DFT results

- Rh₃Ta₂ (Fdd2, No. 43), (010) surface plane, 13.1 Å thin film: r²SCAN+SOC N(E) within ~0.2 eV of EF 0.835 states/eV per atom
- NiCoGeSi (Pmm2, No. 25), (110) surface plane, 4.4 Å thin film: PBEsol N(E) within ~0.2 eV of EF 0.920 states/eV per atom